RPBE//r2SCAN+rVV10 predicts that the reaction N-H* + ZrCp(NMe2)3 → N-Zr(C5H5)(NMe2)2* + HNMe2 (first ligand exchange) on AlN(10-10), outermost Al atoms each bonded to one NH2, outermost N atoms each bonded to one H (0.93 nm² surface cell) (remark: not checked against measurements; includes a rearrangement after desorption) has a product desorption energy of -1.59 eV.
ωB97M-V//r2SCAN+rVV10 with a CCSD(T) cluster correction gives the reaction H* + H* → H2(g) (recombinative desorption; both atoms leave one Ge atom) with both atoms from the first of two neighbouring top atoms that aren't dimerised (GeH-H and GeH-H) on H-covered Si(001)-2×1, with its top three layers of Ge (2.36 nm² surface cell) (remark: not checked against measurements; includes a rearrangement after desorption) a product desorption energy of -0.20 eV.
r2SCAN+rVV10 predicts that the reaction N-H* + MgCp2 → N-Mg(C5H5)* + CpH (first ligand exchange) on β-Si3N4(0001) bearing 6.0 NH2 groups and 6.0 NH groups per nm² (1.50 nm² surface cell) (remark: not checked against measurements; includes a rearrangement after desorption) has a product desorption energy of -0.23 eV.
RPBE//r2SCAN+rVV10 predicts that the etch step *NbF3 + *F → NbF4(g) (the Nb is an adatom, and takes F from the terrace) on Nb(110) with 3.3 F per nm² on its terrace (1.23 nm² cell) (remark: not checked against measurements; the open-shell product is less sure) has an energy to desorb the gaseous product from its lowest-energy adsorbed form found of 2.06 eV.